HSE06 gives Bi2 Sb1 Te3 in P-3m1 a calculated band gap of 0.0 eV.
HSE06+D3 predicts that As1 In1 Se1 Zn1 in R3m has a calculated band gap of 1.1 eV.